Relaxed structures from a DFT study of a Si vacancy near the interface of nitrided SiO2 on the polar faces of 4H-SiC

They can include metastable forms and reference structures, such as a clean host or a free molecule. Learned potentials proposed many of the starting structures, and made any amorphous part.

A periodic cell (C83H3N13O62Si121, charge -1, net moment 1 μB), relaxed in HSE06:
282
Lattice="11.0972 0 0 -0.4268 11.089 0 -0.4669 -0.38 26.8402" pbc="T T T"
C 7.979 0.61 0.58
C 2.049 2.055 0.744
C 3.048 7.36 0.75
C 10.109 2.823 0.835
C 1.185 4.928 0.836
C 6.177 6.438 0.781
N 8.046 8.607 0.793
N 5.317 9.565 0.914
N 5.007 1.38 0.974
N 7.04 3.549 1.001
N 4.132 4.276 0.999
N 9.098 5.692 1.001
N 2.497 10.349 1.018
N -0.396 10.882 1.123
Si 10.821 6.084 1.172
Si 7.082 9.871 1.237
Si 4.916 7.868 1.31
Si 9.736 1.003 1.369
Si 6.682 1.852 1.383
Si 3.756 2.59 1.399
Si 0.748 3.254 1.446
Si 2.86 5.516 1.435
Si 7.915 7.055 1.364
Si 4.157 10.775 1.427
Si 1.659 0.382 1.474
Si 8.707 4.05 1.45
Si 5.779 4.737 1.454
Si 1.811 8.817 1.531
C -0.178 9.611 1.778
C -0.104 6.347 3.105
C 10.25 9.322 3.142
C 4.994 7.776 3.226
C 7.148 10.014 3.201
C 9.7 1.122 3.255
C 6.729 1.843 3.277
C 3.733 2.605 3.295
C 0.749 3.335 3.306
C 8.829 4.063 3.312
C 5.856 4.823 3.32
C 2.871 5.572 3.3
C 7.99 7.045 3.265
C 4.171 10.751 3.316
C 1.641 0.436 3.354
C 2.039 8.55 3.353
Si 10.551 4.598 3.844
Si 9.723 7.577 3.768
Si 6.722 8.291 3.844
Si 8.867 10.471 3.814
Si 6.316 0.127 3.904
Si 0.315 1.616 3.923
Si 8.422 2.338 3.91
Si 5.449 3.09 3.917
Si 2.46 3.838 3.919
Si 7.571 5.333 3.91
Si 4.584 6.068 3.905
Si 1.587 6.816 3.864
Si 3.753 9.022 3.918
Si 3.335 0.897 3.957
Si 0.784 9.797 3.966
C 9.72 7.561 5.714
C 8.864 10.472 5.744
C 6.303 0.141 5.809
C 3.322 0.889 5.841
C 0.313 1.622 5.809
C 8.432 2.351 5.801
C 5.453 3.098 5.807
C 2.462 3.842 5.805
C 10.565 4.603 5.753
C 7.571 5.329 5.798
C 4.588 6.068 5.798
C 1.59 6.801 5.775
C 6.711 8.281 5.768
C 3.742 9.015 5.818
C 0.756 9.764 5.84
Si 1.605 0.395 6.428
Si 9.705 1.105 6.392
Si 6.727 1.863 6.424
Si 3.749 2.616 6.426
Si 0.744 3.359 6.392
Si 8.852 4.096 6.38
Si 5.868 4.833 6.414
Si 2.882 5.576 6.401
Si -0.119 6.329 6.373
Si 8.009 7.061 6.376
Si 5.019 7.786 6.421
Si 2.03 8.519 6.427
Si 10.139 9.262 6.4
Si 7.154 9.993 6.397
Si 4.171 10.738 6.438
C 1.601 0.379 8.303
C 9.702 1.104 8.276
C 6.722 1.869 8.316
C 3.749 2.619 8.305
C 0.746 3.353 8.284
C 8.847 4.098 8.264
C 5.864 4.831 8.309
C 2.89 5.575 8.289
C -0.122 6.322 8.265
C 8.006 7.053 8.29
C 5.013 7.781 8.318
C 2.024 8.514 8.33
C 10.133 9.262 8.303
C 7.146 9.997 8.302
C 4.159 10.735 8.333
Si -0.104 -0.102 8.931
Si 8 0.631 8.93
Si 5.012 1.377 8.944
Si 2.048 2.095 8.887
Si 10.105 2.844 8.852
Si 7.149 3.602 8.924
Si 4.159 4.342 8.944
Si 1.174 5.111 8.874
Si 9.285 5.814 8.913
Si 6.296 6.554 8.931
Si 0.306 8.028 8.942
Si 8.429 8.775 8.93
Si 5.44 9.499 8.946
Si 3.306 7.286 8.954
Si 2.446 10.242 8.958
C 2.056 2.078 10.749
C 10.096 2.84 10.706
C 1.176 5.118 10.742
C -0.099 -0.093 10.839
C 7.999 0.638 10.83
C 5.003 1.374 10.839
C 7.152 3.605 10.824
C 9.285 5.807 10.823
C 6.292 6.551 10.834
C 8.427 8.783 10.829
C 5.427 9.488 10.849
C 4.159 4.339 10.857
C 3.293 7.276 10.865
C 0.291 8.023 10.857
C 2.434 10.233 10.871
Si 0.741 3.344 11.133
Si 9.719 1.149 11.427
Si 6.712 1.88 11.433
Si 8.878 4.07 11.425
Si 8.005 7.052 11.427
Si 7.132 10.004 11.448
Si 1.6 0.402 11.496
Si 3.715 2.61 11.457
Si 5.879 4.829 11.47
Si 2.854 5.549 11.485
Si -0.11 6.283 11.479
Si 5 7.755 11.488
Si 1.995 8.498 11.484
Si 10.128 9.285 11.47
Si 4.151 10.73 11.459
C 0.742 3.336 12.859
C 9.736 1.177 13.329
C 6.693 1.89 13.305
C 8.912 4.054 13.347
C 8.009 7.062 13.294
C 7.118 10.014 13.336
C 3.695 2.618 13.367
C 5.915 4.835 13.39
C 2.83 5.506 13.428
C -0.121 6.255 13.439
C 4.977 7.723 13.415
C 1.974 8.485 13.374
C 10.119 9.316 13.384
C 4.144 10.713 13.351
C 1.598 0.422 13.488
Si 6.263 0.166 13.936
Si 0.366 1.846 13.881
Si 8.415 2.363 13.916
Si 2.217 3.74 13.876
Si -0.366 4.386 13.886
Si 7.675 5.335 13.914
Si 3.69 8.983 13.929
Si 8.81 10.561 13.938
Si 3.341 0.893 13.996
Si 5.429 3.131 13.983
Si 9.685 7.585 13.951
Si 6.709 8.267 13.961
Si 4.56 5.962 14.051
Si 1.571 6.732 14.087
Si 0.725 9.747 14.063
C 0.74 3.304 15.172
H 6.727 8.263 15.441
O 7.971 5.455 15.528
O 3.643 0.972 15.621
O 8.394 2.197 15.557
O 3.487 8.935 15.553
O 8.553 10.75 15.572
N 6.304 0.417 15.679
N 5.378 3.104 15.747
O 4.552 5.669 15.693
N 9.512 7.776 15.666
N 0.739 9.428 15.81
N 1.629 6.794 15.874
Si 7.923 0.763 16.182
Si 5.059 1.467 16.281
H 0.723 3.275 16.26
Si 2.129 8.437 16.288
Si 8.996 6.322 16.429
Si 5.014 4.489 16.73
O 10.365 5.45 16.712
Si -0.616 8.778 16.689
Si 0.608 6.265 17.201
O 6.128 5.167 17.705
O 8.223 6.761 17.748
O 0.026 7.696 17.727
O 7.903 0.876 17.761
O 3.93 3.921 17.84
O 2.572 8.437 17.82
O 9.771 9.7 17.811
O 4.902 1.51 17.897
Si 6.875 6.342 18.519
O 1.126 5.67 18.646
O 5.953 7.667 18.669
O 0.281 0.653 18.814
Si 3.997 2.572 18.752
O 2.512 1.976 18.953
Si 10.007 10.476 19.204
Si 7.61 0.378 19.261
O 6.024 10.327 19.298
Si 2.457 8.851 19.36
O 2.068 10.418 19.391
Si 1.714 0.737 19.57
Si 5.532 8.826 19.721
O 8.994 -0.248 19.759
O 7.417 5.81 19.936
O 3.943 8.763 19.973
O 7.395 1.714 20.134
O 10.093 6.219 20.119
Si 0.634 6.393 20.063
O 1.419 7.837 20.097
O 4.61 2.757 20.224
O -0.39 9.822 20.547
Si 8.773 5.5 20.767
O 8.893 3.87 20.852
O 6.227 8.431 21.113
O 1.392 0.873 21.162
Si 7.889 2.688 21.345
O 1.065 5.719 21.475
Si 5.104 2.588 21.754
Si 0.181 10.685 21.824
O 6.517 3.372 21.891
O 7.581 10.405 22.132
O 5.445 1.062 22.189
O 8.548 6.071 22.25
O 8.604 1.813 22.505
Si 6.603 9.177 22.481
O 3.946 3.092 22.74
O 10.49 0.055 22.751
O 1.224 9.916 22.791
Si 8.931 0.303 23.005
Si 1.228 5.778 23.083
O 5.292 9.765 23.206
O 7.352 8.138 23.412
Si 5.27 0.185 23.542
O 1.782 4.333 23.506
Si 7.71 6.582 23.522
O 2.31 6.896 23.494
O 6.35 5.722 23.697
O 3.702 0.192 23.833
Si 3.134 3.638 24.018
O -0.083 6.118 23.958
Si 2.011 10.351 24.151
O 8.587 -0.071 24.552
O 4.126 4.68 24.741
O 6.114 0.748 24.813
O 8.614 6.508 24.832
O 4.517 7.297 24.763
Si 2.926 7.517 24.848
Si 5.236 5.847 24.855
O 2.529 9.056 24.923
O 1.506 0.113 25.136
O 2.607 2.516 25.053
Si 10.027 5.9 25.23
O -0.075 2.075 25.253
O 8.229 2.233 25.382
O 9.84 4.306 25.412
Si 7.576 0.735 25.559
Si 1.418 1.62 25.716
Si 9.683 2.772 25.861
O 6.017 5.791 26.246
O 2.387 6.769 26.182
H 0.833 4.488 26.591
O -0.564 6.614 26.618

A periodic cell (C83H3N13O62Si121, charge -2), relaxed in HSE06:
282
Lattice="11.0972 0 0 -0.4268 11.089 0 -0.4669 -0.38 26.8402" pbc="T T T"
C 7.972 0.611 0.588
C 2.05 2.043 0.764
C 10.11 2.829 0.841
C 1.192 4.937 0.842
C 6.19 6.438 0.787
C 3.078 7.352 0.764
N 8.044 8.61 0.794
N 5.319 9.564 0.921
N 5.008 1.38 0.98
N 7.049 3.553 1.005
N 4.141 4.271 1.004
N 9.115 5.705 1.001
N 2.499 10.35 1.022
N -0.415 10.921 1.109
Si -0.255 6.121 1.166
Si 7.079 9.872 1.243
Si 4.914 7.863 1.31
Si 9.753 0.993 1.365
Si 6.681 1.853 1.386
Si 3.753 2.584 1.404
Si 0.755 3.255 1.449
Si 2.873 5.525 1.435
Si 7.925 7.059 1.365
Si 4.144 10.769 1.426
Si 1.63 0.339 1.522
Si 8.72 4.06 1.451
Si 5.785 4.737 1.456
Si 1.727 8.832 1.535
C -0.052 9.659 1.843
C -0.105 6.354 3.116
C 4.995 7.78 3.231
C 10.252 9.329 3.167
C 7.151 10.02 3.208
C 9.7 1.129 3.26
C 6.729 1.849 3.283
C 3.739 2.613 3.304
C 0.747 3.348 3.312
C 8.831 4.07 3.317
C 5.859 4.829 3.325
C 2.873 5.576 3.306
C 7.991 7.048 3.269
C 4.173 10.758 3.323
C 1.646 0.476 3.396
C 2.037 8.554 3.36
Si 10.553 4.611 3.843
Si 9.725 7.593 3.766
Si 6.723 8.296 3.84
Si 8.88 10.471 3.81
Si 6.316 0.13 3.902
Si 0.315 1.63 3.929
Si 8.424 2.342 3.907
Si 5.451 3.096 3.916
Si 2.46 3.843 3.918
Si 7.572 5.34 3.908
Si 4.584 6.073 3.903
Si 1.588 6.828 3.862
Si 3.742 9.027 3.909
Si 0.778 9.821 3.92
Si 3.338 0.908 3.964
C 9.72 7.566 5.721
C 8.866 10.476 5.748
C 6.306 0.145 5.813
C 0.311 1.63 5.82
C 8.432 2.357 5.804
C 5.455 3.104 5.812
C 2.462 3.845 5.811
C 10.566 4.608 5.759
C 7.573 5.334 5.802
C 4.59 6.072 5.802
C 1.592 6.804 5.782
C 6.713 8.285 5.772
C 3.744 9.019 5.819
C 0.764 9.769 5.835
C 3.329 0.895 5.852
Si 1.606 0.393 6.42
Si 9.705 1.108 6.389
Si 6.729 1.867 6.421
Si 3.75 2.621 6.425
Si 0.743 3.363 6.392
Si 8.854 4.101 6.377
Si 5.87 4.838 6.412
Si 2.882 5.581 6.398
Si -0.117 6.334 6.37
Si 8.012 7.067 6.372
Si 5.02 7.792 6.416
Si 2.028 8.529 6.417
Si 10.151 9.27 6.389
Si 7.159 9.998 6.393
Si 4.174 10.741 6.435
C 1.602 0.384 8.306
C 9.702 1.108 8.28
C 6.723 1.873 8.32
C 3.751 2.624 8.31
C 0.747 3.358 8.29
C 8.848 4.102 8.268
C 5.866 4.835 8.313
C 2.891 5.578 8.293
C -0.121 6.326 8.27
C 8.007 7.057 8.294
C 5.014 7.785 8.32
C 2.026 8.518 8.333
C 10.135 9.267 8.305
C 7.147 10 8.306
C 4.161 10.738 8.337
Si 10.106 2.847 8.85
Si -0.102 -0.099 8.926
Si 8.001 0.634 8.927
Si 5.013 1.38 8.941
Si 2.049 2.098 8.884
Si 7.15 3.606 8.921
Si 4.16 4.347 8.942
Si 1.175 5.115 8.873
Si 9.286 5.818 8.91
Si 6.297 6.559 8.929
Si 0.308 8.033 8.937
Si 8.433 8.78 8.926
Si 5.441 9.502 8.944
Si 3.306 7.29 8.95
Si 2.446 10.245 8.953
C 10.096 2.844 10.708
C 1.177 5.122 10.745
C -0.098 -0.089 10.841
C 7.999 0.641 10.833
C 5.004 1.377 10.842
C 2.057 2.082 10.751
C 7.152 3.608 10.826
C 9.286 5.81 10.825
C 6.292 6.554 10.837
C 8.428 8.787 10.831
C 4.16 4.343 10.86
C 3.294 7.279 10.867
C 0.292 8.026 10.859
C 5.428 9.491 10.852
C 2.435 10.237 10.873
Si 0.742 3.348 11.13
Si 9.72 1.152 11.424
Si 6.713 1.883 11.431
Si 8.878 4.073 11.422
Si 8.005 7.056 11.424
Si 7.133 10.006 11.445
Si 1.6 0.405 11.492
Si 3.716 2.613 11.454
Si 5.879 4.832 11.468
Si 2.855 5.552 11.482
Si -0.109 6.287 11.476
Si 5 7.758 11.486
Si 1.996 8.502 11.481
Si 10.129 9.288 11.466
Si 4.152 10.733 11.456
C 0.742 3.338 12.858
C 9.736 1.18 13.33
C 6.693 1.892 13.306
C 8.912 4.057 13.349
C 8.009 7.065 13.294
C 7.119 10.016 13.336
C 3.695 2.62 13.369
C 5.915 4.837 13.392
C 2.83 5.509 13.428
C -0.121 6.258 13.439
C 4.978 7.725 13.417
C 1.974 8.488 13.376
C 10.12 9.319 13.384
C 4.144 10.716 13.352
C 1.598 0.425 13.49
Si 6.263 0.167 13.933
Si 0.366 1.849 13.88
Si 8.416 2.365 13.915
Si 2.217 3.743 13.874
Si -0.366 4.389 13.884
Si 7.675 5.338 13.912
Si 9.686 7.588 13.948
Si 3.69 8.985 13.928
Si 8.811 10.563 13.936
Si 3.341 0.895 13.995
Si 5.429 3.132 13.981
Si 6.71 8.27 13.96
Si 4.559 5.964 14.05
Si 1.57 6.735 14.083
Si 0.725 9.75 14.061
C 0.74 3.308 15.172
H 6.73 8.266 15.441
O 7.969 5.458 15.528
O 3.642 0.973 15.622
O 8.393 2.198 15.558
O 3.488 8.936 15.555
O 8.554 10.751 15.573
N 6.304 0.417 15.678
N 5.377 3.103 15.747
O 4.547 5.667 15.694
N 9.513 7.779 15.665
N 0.74 9.43 15.811
N 1.627 6.795 15.873
Si 7.922 0.764 16.18
Si 5.058 1.466 16.28
H 0.723 3.28 16.26
Si 2.129 8.437 16.285
Si 8.993 6.326 16.426
Si 5.011 4.486 16.728
O 10.36 5.452 16.713
Si -0.615 8.78 16.688
Si 0.606 6.266 17.198
O 6.127 5.164 17.7
O 8.217 6.77 17.743
O 0.024 7.696 17.726
O 7.901 0.873 17.76
O 3.93 3.918 17.843
O 2.57 8.435 17.818
O 9.774 9.701 17.811
O 4.901 1.508 17.896
Si 6.873 6.339 18.514
O 1.127 5.666 18.639
O 5.946 7.659 18.669
O 0.276 0.654 18.816
Si 3.996 2.567 18.755
O 2.509 1.97 18.95
Si 10.005 10.475 19.206
Si 7.606 0.372 19.259
O 6.02 10.32 19.29
Si 2.451 8.847 19.36
O 2.061 10.415 19.388
Si 1.709 0.734 19.572
Si 5.527 8.821 19.721
O 8.989 -0.258 19.755
O 7.42 5.795 19.922
O 3.938 8.761 19.97
O 7.39 1.708 20.13
O 10.095 6.204 20.118
Si 0.637 6.381 20.063
O 1.414 7.831 20.093
O 4.605 2.749 20.227
O -0.391 9.823 20.548
O 8.89 3.857 20.848
Si 8.771 5.487 20.764
O 6.224 8.426 21.109
O 1.388 0.872 21.162
Si 7.883 2.677 21.346
O 1.083 5.7 21.461
Si 5.1 2.579 21.76
Si 0.178 10.685 21.832
O 6.512 3.368 21.883
O 7.586 10.387 22.127
O 5.452 1.055 22.187
O 8.528 6.063 22.237
O 8.593 1.799 22.502
Si 6.601 9.168 22.483
O 3.942 3.077 22.744
O 10.482 0.055 22.75
O 1.222 9.914 22.789
Si 8.922 0.29 23.014
Si 1.223 5.759 23.078
O 5.29 9.761 23.198
O 7.34 8.118 23.407
Si 5.269 0.18 23.545
O 1.783 4.316 23.497
Si 7.694 6.561 23.518
O 2.285 6.888 23.498
O 6.337 5.698 23.689
O 3.699 0.189 23.816
O -0.115 6.08 23.91
Si 3.127 3.618 24.03
Si 2.012 10.346 24.155
O 8.569 -0.095 24.551
O 4.123 4.662 24.742
O 4.513 7.281 24.721
O 6.112 0.74 24.813
O 8.601 6.479 24.818
Si 2.923 7.505 24.849
Si 5.228 5.834 24.856
O 2.547 9.05 24.904
O 1.508 0.103 25.136
O 2.599 2.497 25.057
Si 10.017 5.865 25.207
O -0.073 2.051 25.262
O 8.235 2.208 25.378
O 9.83 4.274 25.377
Si 7.572 0.719 25.576
Si 1.416 1.6 25.748
Si 9.686 2.752 25.87
O 6.01 5.795 26.241
O 2.407 6.761 26.183
H 0.842 4.497 26.597
O -0.557 6.587 26.566

A periodic cell (C83H3N13O62Si121, charge -3, net moment 1 μB), relaxed in HSE06:
282
Lattice="11.0972 0 0 -0.4268 11.089 0 -0.4669 -0.38 26.8402" pbc="T T T"
C 7.98 0.698 0.57
C 0.44 7.717 0.556
C 3.316 7.301 0.736
N -0.011 0.23 0.796
C 2.097 2.104 0.756
C 10.099 2.994 0.844
C 6.284 6.457 0.809
N 8.021 8.658 0.781
C 1.208 5.027 0.909
N 5.328 9.59 0.91
N 5.006 1.387 0.97
N 7.086 3.603 1.01
N 4.188 4.287 1.015
N 9.216 5.839 1.03
N 2.433 10.278 0.967
Si 7.099 9.939 1.241
Si 9.79 1.123 1.305
Si 5.047 7.87 1.322
Si 1.982 8.581 1.315
Si 1.531 0.373 1.372
Si 6.693 1.888 1.373
Si 3.771 2.603 1.402
Si 0.762 3.309 1.45
Si 2.936 5.522 1.45
Si 7.99 7.128 1.401
Si 4.105 10.763 1.398
Si 8.765 4.166 1.457
Si 5.828 4.764 1.469
Si -0.197 6.234 1.477
C 9.674 1.135 3.24
C 4.992 7.781 3.239
C 1.98 8.502 3.229
C 7.119 10.034 3.212
C 1.581 0.384 3.291
C 6.707 1.858 3.276
C 3.714 2.597 3.304
C 0.739 3.328 3.325
C 8.82 4.093 3.334
C 5.85 4.827 3.341
C 2.875 5.569 3.324
C -0.131 6.296 3.332
C 7.972 7.055 3.312
C 4.13 10.746 3.294
C 10.117 9.247 3.417
Si 8.856 10.461 3.82
Si 6.281 0.133 3.884
Si 3.27 0.87 3.911
Si 0.286 1.586 3.887
Si 8.412 2.344 3.894
Si 5.427 3.089 3.917
Si 2.445 3.83 3.922
Si 10.54 4.569 3.923
Si 7.556 5.346 3.933
Si 4.58 6.072 3.914
Si 1.574 6.802 3.9
Si 9.683 7.585 3.9
Si 6.712 8.31 3.861
Si 3.694 9.011 3.864
Si 0.675 9.736 3.864
C 6.266 0.143 5.806
C 3.287 0.883 5.819
C 0.293 1.606 5.804
C 8.404 2.358 5.806
C 5.427 3.097 5.816
C 2.441 3.839 5.82
C 10.545 4.568 5.819
C 7.547 5.325 5.829
C 4.573 6.067 5.815
C 1.579 6.798 5.811
C 9.675 7.509 5.829
C 6.693 8.287 5.796
C 3.707 9.006 5.791
C 0.753 9.746 5.809
C 8.809 10.501 5.787
Si 10.111 9.261 6.347
Si 1.578 0.368 6.398
Si 9.677 1.107 6.391
Si 6.703 1.861 6.413
Si 3.722 2.604 6.411
Si 0.727 3.331 6.403
Si 8.826 4.087 6.4
Si 5.847 4.828 6.419
Si 2.866 5.572 6.408
Si -0.141 6.307 6.407
Si 7.977 7.052 6.417
Si 4.995 7.792 6.411
Si 2.003 8.524 6.42
Si 7.128 10.008 6.404
Si 4.135 10.733 6.407
C 1.579 0.372 8.298
C 9.685 1.112 8.292
C 6.701 1.866 8.322
C 3.728 2.609 8.306
C 0.732 3.342 8.307
C 8.823 4.094 8.291
C 5.842 4.826 8.325
C 2.873 5.567 8.305
C -0.134 6.31 8.303
C 7.972 7.048 8.332
C 4.986 7.781 8.324
C 2.004 8.511 8.339
C 10.114 9.264 8.301
C 7.117 9.998 8.321
C 4.133 10.729 8.325
Si -0.124 -0.107 8.919
Si 7.983 0.631 8.927
Si 4.992 1.369 8.932
Si 2.029 2.082 8.883
Si 10.088 2.841 8.861
Si 7.127 3.598 8.928
Si 4.139 4.332 8.942
Si 1.16 5.101 8.885
Si 9.263 5.811 8.923
Si 6.267 6.553 8.94
Si 0.283 8.03 8.935
Si 8.412 8.779 8.925
Si 5.415 9.498 8.942
Si 2.422 10.238 8.946
Si 3.283 7.283 8.951
C 10.081 2.842 10.722
C -0.114 -0.093 10.843
C 7.983 0.639 10.838
C 4.987 1.37 10.841
C 2.042 2.073 10.756
C 7.134 3.603 10.837
C 1.163 5.112 10.758
C 9.267 5.806 10.84
C 6.269 6.549 10.849
C 8.41 8.785 10.837
C 4.143 4.333 10.865
C 3.276 7.273 10.872
C 0.274 8.023 10.864
C 5.407 9.487 10.856
C 2.418 10.232 10.873
Si 0.728 3.34 11.135
Si 9.705 1.148 11.425
Si 6.696 1.878 11.431
Si 8.861 4.069 11.428
Si 7.987 7.054 11.425
Si 7.115 10.003 11.443
Si 1.584 0.399 11.489
Si 3.7 2.604 11.454
Si 5.861 4.827 11.471
Si 2.841 5.545 11.484
Si -0.125 6.282 11.476
Si 4.981 7.755 11.488
Si 1.979 8.499 11.476
Si 10.113 9.286 11.463
Si 4.134 10.729 11.453
C 0.73 3.333 12.864
C 9.723 1.176 13.335
C 6.679 1.889 13.31
C 7.996 7.064 13.3
C 7.105 10.014 13.339
C 3.684 2.618 13.374
C 8.899 4.054 13.357
C 5.902 4.836 13.398
C 2.821 5.505 13.433
C -0.133 6.256 13.443
C 4.964 7.724 13.421
C 1.962 8.489 13.373
C 10.108 9.319 13.384
C 4.131 10.716 13.353
C 1.586 0.423 13.494
Si 6.25 0.165 13.933
Si 0.354 1.845 13.884
Si 8.403 2.362 13.917
Si 2.206 3.74 13.878
Si -0.377 4.386 13.886
Si 7.663 5.337 13.915
Si 9.675 7.589 13.945
Si 3.679 8.987 13.922
Si 8.799 10.56 13.935
Si 3.329 0.894 13.997
Si 5.418 3.132 13.982
Si 6.696 8.269 13.961
Si 4.548 5.964 14.053
Si 1.562 6.737 14.073
Si 0.713 9.75 14.056
C 0.729 3.305 15.178
H 6.714 8.265 15.443
O 7.958 5.463 15.533
O 3.482 8.946 15.549
O 3.635 0.975 15.626
O 8.383 2.194 15.561
O 8.545 10.743 15.575
N 6.294 0.415 15.682
O 4.547 5.674 15.701
N 9.509 7.786 15.664
N 5.373 3.107 15.751
N 0.734 9.437 15.81
N 1.627 6.805 15.859
Si 7.915 0.758 16.178
Si 5.053 1.469 16.28
H 0.713 3.277 16.266
Si 2.124 8.447 16.276
Si 8.99 6.333 16.419
Si 5.016 4.495 16.73
O 10.356 5.456 16.702
Si -0.616 8.784 16.688
Si 0.607 6.27 17.17
O 6.13 5.177 17.707
O 8.222 6.785 17.738
O 0.024 7.692 17.717
O 7.909 0.865 17.758
O 3.937 3.929 17.846
O 2.574 8.452 17.806
O 9.792 9.706 17.823
O 4.9 1.512 17.896
Si 6.889 6.345 18.521
O 1.161 5.666 18.591
O 5.967 7.665 18.7
O 0.288 0.666 18.821
Si 4.006 2.578 18.755
O 2.517 1.989 18.955
Si 10.026 10.481 19.218
Si 7.625 0.378 19.261
Si 2.464 8.864 19.347
O 6.035 10.331 19.299
O 2.077 10.433 19.38
Si 1.722 0.749 19.576
Si 5.541 8.835 19.741
O 9.006 -0.254 19.758
O 7.468 5.795 19.913
Si 0.699 6.37 20.023
O 3.948 8.775 19.96
O 7.424 1.727 20.114
O 10.162 6.191 20.13
O 1.427 7.843 20.067
O 4.631 2.762 20.217
O -0.364 9.841 20.56
O 8.931 3.87 20.848
Si 8.817 5.5 20.764
O 6.217 8.459 21.14
O 1.41 0.889 21.165
Si 7.919 2.691 21.335
O 1.255 5.654 21.358
Si 5.138 2.583 21.747
Si 0.21 10.701 21.849
O 6.546 3.38 21.863
O 7.635 10.392 22.133
O 5.486 1.055 22.157
O 8.559 6.111 22.213
O 8.634 1.812 22.478
Si 6.628 9.196 22.511
O 3.994 3.07 22.741
O 10.516 0.07 22.764
O 1.268 9.938 22.793
Si 8.954 0.313 23.024
Si 1.317 5.745 22.98
O 5.347 9.811 23.251
O 7.353 8.129 23.42
O 1.877 4.334 23.474
Si 7.764 6.589 23.528
O 2.304 6.91 23.471
Si 5.314 0.234 23.557
O -0.112 6.014 23.648
O 6.462 5.661 23.728
O 3.744 0.212 23.825
Si 3.2 3.621 24.039
Si 2.055 10.369 24.168
O 8.577 -0.031 24.553
O 4.599 7.275 24.552
O 4.223 4.649 24.731
O 6.157 0.868 24.783
Si 5.306 5.842 24.847
O 8.729 6.577 24.79
Si 3.022 7.512 24.792
O 2.605 9.051 24.885
O 1.541 0.149 25.116
O 2.648 2.515 25.055
Si 10.178 5.98 25.063
O -0.024 2.173 25.255
O 8.311 2.31 25.344
O 9.955 4.428 25.425
Si 7.614 0.829 25.577
Si 1.435 1.645 25.754
Si 9.742 2.881 25.884
O -0.104 7.02 26.043
O 2.653 6.716 26.145
O 6.051 5.867 26.247
H 0.776 4.653 26.659
